DFT results

[r2SCAN+U] Mg₂Cr₃VO₈ [R-3m]: modulus of rigidity = 73 GPa, modulus of elasticity = 194 GPa
[r2SCAN] TaMoCN [Pmm2]: bulk modulus K = 360 GPa
[r2SCAN] CaY₃O₂N₂ [C2/m]: bulk modulus K = 152 GPa
[r2SCAN] Cs₁₁BaYZr₅As₁₂ [P1]: cell volume per atom = 40.2 Å^3/atom
[Boltzmann equation in PET-MAD, on a structure that the potential relaxed and DFT didn't] Cs₅KTi₂O₇ [P2₁], temperature: 300: orientationally averaged κph at T = 300 K from the BTE with MLIP force constants = 0.47 W m⁻¹ K⁻¹, lattice contribution to the thermal conductivity at 300 K, maximum over all directions (Boltzmann transport, machine-learnt potential) = 0.50 W m⁻¹ K⁻¹, lattice thermal conductivity along the least conductive direction at 300 K (BTE, machine-learned potential) = 0.42 W m⁻¹ K⁻¹, anisotropy factor κ_lat(max)/κ_lat(min) at T = 300 K from the BTE with MLIP force constants = 1.20, average lattice thermal conductivity without isotope scattering at 300 K from the Boltzmann transport equation with a machine-learned interatomic potential = 0.47 W m⁻¹ K⁻¹, avg. phonon linewidth/frequency (300 K, BTE, ML potential) = 6.95 %
[r2SCAN] Rb₃Au₂Br [I4/mmm]: cell volume per atom = 42.3 Å^3/atom
[r2SCAN] Zn2TeS [Pna21], (210) surface: surface energy per unit area = 0.33 J/m2
[r2SCAN] Be₂Al₃BS₈ [P-4]: formation enthalpy = -1.07 eV/atom
[r2SCAN] BeSiP2 [I-42d], carriers: holes, per-atom: 0.1: superconducting critical temperature Tc at a hole concentration of 0.1 per atom in r2SCAN = 3.2 K, superconducting critical temperature Tc at a hole doping of 0.1 per atom (anisotropic theory, r2SCAN) = 3.1 K, λ (r2SCAN, 0.1 holes/atom) = 0.47, ω_log (r2SCAN, 0.1 holes/atom) = 34.3 meV
[r2SCAN] KCuMgSiS₄ (21-1) [Pc]: surface energy per unit area = 0.36 J/m2
[r2SCAN] PtAu₄ (110) [I4/m]: surface energy per unit area = 1.21 J/m2
[r2SCAN] VCr₂MnAl (01-18) [R3m] (remark: may be polar): surface energy per unit area = 2.47 J/m2
[r2SCAN+rVV10] TlNbO3 [P4mm]: dn_avg/dP = 101.78 10⁻³ per GPa, largest stress-optical coefficient = 87.98 per TPa, maximum acousto-optic figure of merit M2 for longitudinal waves = 122.40 10⁻¹⁵ s³/kg, maximum Brillouin figure of merit n⁷p²/(ρv) = 1049 10⁻⁹ m² s/kg
[r2SCAN] Cu₂GaAlO₄ [C2/m], temperature: 300: lattice thermal conductivity along the most conductive direction at 300 K (BTE, r2SCAN) = 42.71 W m⁻¹ K⁻¹, isotopically pure average lattice thermal conductivity at 300 K (r2SCAN, BTE) = 29.52 W m⁻¹ K⁻¹, 4ph scattering rate Γ_4ph normalised by the total rate for heat-carrying modes at 300 K (BTE with r2SCAN force constants) = 11.6 %, phonon mean free path at 50% cumulative lattice thermal conductivity at 300 K (BTE, r2SCAN) = 143.5 nm, a-axis lattice thermal conductivity at 300 K (r2SCAN, phonon BTE) = 41.38 W m⁻¹ K⁻¹, lattice thermal cond. κ_latt ∥ b (T = 300 K, r2SCAN, Boltzmann eq.) = 24.60 W m⁻¹ K⁻¹
[r2SCAN] ZnBiAs [P4₁2₁2]: magnetic moment = 0.00 Bohr magnetons per atom
[r2SCAN] K6(XeO6)(O2) [P-1]: ρ = 3.11 g/cm³, energy relative to the most stable decomposition products = 113 meV/atom, E_coh = 2.76 eV/atom
[r2SCAN+rVV10] InSn3 [Pm-3m]: formation enthalpy = 0.14 eV/atom
[HSE06] Hf₃Zr₃N₈ [Pmmn]: cell volume per atom = 12.0 Å^3/atom
[HSEsol] MgZn4Te5 [I-4]: calculated minimum direct band gap = 2.42 eV, calculated band gap with SOC = 2.11 eV, ρ = 5.31 g/cm³, energy relative to the most stable decomposition products = 9 meV/atom
[r2SCAN] CdZnTeBr₂ [Imm2]: magnetic moment = 0.00 Bohr magnetons per atom
[r2SCAN] wurtz-stannite Ag₂CdGeS₄: formation enthalpy = -0.45 eV/atom
[r2SCAN] RbLuF₄ [Pnma]: formation enthalpy = -3.93 eV/atom
[HSE06] RbCrV₃O₈ [Cm], temperature: 300: relative weight of the four-phonon channel in the scattering of phonons that carry heat, from HSE06-based Boltzmann transport at 300 K = 10.2 %, phonon mean free path at which the normalized cumulative κL reaches 0.5 (BTE with HSE06, T = 300 K) = 36.1 nm
[r2SCAN] YAgMgTe3 [R3m]: magnetic moment = 0.00 Bohr magnetons per atom
[r2SCAN+rVV10] Be₅PoTe₄ [R3m]: magnetic moment = 0.00 Bohr magnetons per atom
[r2SCAN] Li2BeSiO4 [P21/c], (021) surface: surface energy per unit area = 0.81 J/m2
[vdW-DF3-opt2] Na₄Bi₃ [Immm]: cell volume per atom = 28.2 Å^3/atom
[r2SCAN+rVV10] UOsTe [F-43m]: largest atomic magnetic moment = 1.76 μ_B, magnetization = 0.00 T, abs(P(EF)) = 0.00 %, magnetic energy difference ΔE = E_other − EFM (lowest-energy other order) = -26 meV per magnetic atom
[Boltzmann equation in r2SCAN] LuCuTe2 [P3m1], temperature: 300: direction-averaged lattice contribution to the thermal conductivity at 300 K from Boltzmann transport theory at the r2SCAN level = 3.17 W m⁻¹ K⁻¹, κ_lat along the lowest-conductivity axis (T = 300 K, BTE, r²SCAN) = 2.79 W m⁻¹ K⁻¹, ratio of largest to smallest principal lattice thermal conductivity at 300 K from the phonon Boltzmann equation at the r²SCAN level = 1.20, average phonon linewidth-to-frequency ratio at 300 K from the Boltzmann transport equation with r2SCAN = 2.67 %, relative coherence contribution to the lattice thermal conductivity at 300 K (BTE, r2SCAN) = 2.50 %
[vdW-DF-cx] ReNBr₂ [Imm2]: ρ = 6.92 g/cm³, energy relative to the most stable decomposition products = 178 meV/atom
[r2SCAN+rVV10] Sc₁₀O₆Se₉ (233) [P-1]: ionization energy = 4.83 eV
[Boltzmann equation in PET-MAD, on a structure that the potential relaxed and DFT didn't] CaMg₄SnBi₂ [R-3m], temperature: 300: wave-like tunneling fraction of κL at 300 K from the Boltzmann transport equation with a machine learning potential = 2.47 %, fractional four-phonon scattering rate Γ4/Γ_tot of heat-carrying phonons at 300 K from the Boltzmann transport equation (BTE) using an ML interatomic potential = 9.5 %, MLIP-BTE mean free path Λ50 at 50% thermal conductivity accumulation at 300 K = 47.9 nm, BTE-calculated a-axis lattice thermal conductivity κL at T = 300 K using a machine learning potential (MLP) = 4.35 W m⁻¹ K⁻¹, phononic thermal conductivity κph parallel to the crystallographic b axis at 300 K from the BTE with a machine learning potential (MLP) = 4.35 W m⁻¹ K⁻¹, c-axis lattice thermal conductivity at 300 K from the Boltzmann transport equation with a machine-learned potential = 3.15 W m⁻¹ K⁻¹